First-principles data

Ca₂Zn₃ (#127) / v2-sregTM / average DOS within approximately ±0.4 eV of the Fermi level 0.702 states/eV per atom
ZnVO₃ (001) surface (#2), 15.0 Å slab / PBEsol / valence band maximum below the vacuum level 4.7 eV
Cu4Al4TeSe3S4 (P1) / PBEsol / calculated energy gap 1.2 eV
LiAlO2 (I41/amd), Cd substituting for Al, 1 in 10 / r2SCAN / substitution energy 8.4 eV
YSc₂Al₃N₆ (#10) / optB88-vdW (remark: doubtful: it includes the strain energy of another functional's geometry) / E_f -1.6 eV/atom
BaZnS2O8 (P-3) / HSE06 / cell length a 5.000 Å / c 7.601 Å
Ta₂W₂S₇Se (#8), substitutional As on the S site (site 7 of 7), 1 in every 21 substituted / r2SCAN / average DOS within approximately ±0.4 eV of the Fermi level 0.319 states/eV per atom
PtPdSi₂ (010) surface (#11), 7.1 Å slab / r2SCAN / specific surface energy 1.5 J m⁻²
In₂Ga₃As₃Sb₂ (010) surface (#8), 6.4 Å slab / PBEsol / valence band maximum below the vacuum level 4.8 eV
Y4CS3 (I4/mmm) / r2SCAN / cell length a 5.442 Å / c 10.90 Å
Ir₄Ni₅ (#139), neutral Ir vacancy, cell size N_atoms = 27 / AM05 / average DOS within approximately ±0.4 eV of the Fermi level 1.565 states/eV per atom
Ta3Nb3Pt2 (R32), neutral Pt-on-Nb antisite, 32-atom cell / r2SCAN / average DOS within approximately ±0.4 eV of the Fermi level 0.864 states/eV per atom
V12MnAl3 (Pmmm), neutral V vacancy (site 2 of 5), 32-atom cell, from the pure elements / r2SCAN+rVV10 / E_form 2.5 eV
Mn₃Ru₃ZnP₄ (#187), substitutional B on the P site (9-fold site), 1 in every 12 substituted / PBEsol+DMFT / maximum dynamically screened moment of a d shell in the paramagnetic state 2.634 Bohr magnetons / max. d-shell μ_inst 3.038 Bohr magnetons
Ti₂TaAg₃Al₆ (#107), neutral Ta antisite on the Ag site (next to 6 Ag, 2 Al and 4 Ti), cell size N_atoms = 48 / PBEsol / average DOS within approximately ±0.4 eV of the Fermi level 0.669 states/eV per atom
Ti₃Nb₂Ru₅ (110) surface (#123), 6.5 Å slab / PBEsol (remark: doubtful) / average DOS within approximately ±0.2 eV of the Fermi level 0.752 states/eV per atom
shandite-type Co₃Sn₂Se₂, neutral Se vacancy, vs. pure elements, 28 atoms/cell / r2SCAN+rVV10 (remark: doubtful: it includes the strain energy of another functional's geometry) / E_form 2.0 eV
In₂Al₂AsSb₃ (010) surface (#1), 8.8 Å slab / optPBE-vdW / E_vac − E_CBM 4.1 eV
ScHf6N8 (Fm-3m), neutral O interstitial, 30-atom cell / r2SCAN / average DOS within approximately ±0.4 eV of the Fermi level 0.137 states/eV per atom
AgCuSnTe₃ (#11), neutral H interstitial, cell size N_atoms = 24 / r2SCAN / max. displacement of host atoms 0.403 Å
BaNiO₃ (#186) / HSE06 (remark: doubtful: it includes the strain energy of another functional's geometry) / E_f -1.8 eV/atom
Y₂GaSi₂ (100) surface (#71), 8.0 Å slab / r2SCAN / mean nearest-neighbour distance 2.668 Å / separation of the film's two opposite outermost atomic planes 6.281 Å / minimum nearest-neighbour distance 2.391 Å
Fe5S4 (I4/m) / PBEsol / E_f -0.5 eV/atom
In3Ga (Pm-3m) / r2SCAN / cell length a 4.591 Å / density 7.105 g/cm³ / mean nearest-neighbour distance 3.247 Å / mean bond length at the In site for 12-fold coordination 3.247 Å
Sr₂P (001) surface (#227), 9.3 Å slab / HSE06 / average DOS within approximately ±0.2 eV of the Fermi level 0.516 states/eV per atom
Ta₄NiPt₃Si₄ (#215) / PBEsol / E_f -0.4 eV/atom
Pb5S3Te2 (R-3m), (010) surface, 8.7 Å film / HSE06 / E_vac − E_CBM 3.2 eV
Cs₃K₂AgSb₂ (#166) / B3LYP / calculated largest eigenvalue gap in the neighborhood of the Fermi level 1.770 eV / calculated energy gap between occupied and unoccupied states 1.770 eV
PdCo2NiGe2 (P3m1) / HSE06 (remark: doubtful: it includes the strain energy of another functional's geometry) / E_f -0.2 eV/atom
SiGe (#156), neutral Ge antisite on the Si site, cell size N_atoms = 36 / optB88-vdW / calculated largest eigenvalue gap in the neighborhood of the Fermi level 0.351 eV / calculated energy gap between occupied and unoccupied states 0.351 eV [lab value: Si0.5Ge0.5 (alloy, amorphous): optical gap 1.45 eV (film, hydrogenated a-Si,Ge:H, about 50 at.% Ge, glow discharge, Tauc plot)]
2H-TaS₂, substitutional Sn on the Ta site, 1 in every 8 substituted / LDA (remark: doubtful: the cells may differ in a second way, such as a distortion that only some of them made, so their differences needn't come from the stated change) / average DOS within approximately ±0.4 eV of the Fermi level 0.542 states/eV per atom
Ag₇In₆ (#166) / r2SCAN / cell length a 5.715 Å / c 28.51 Å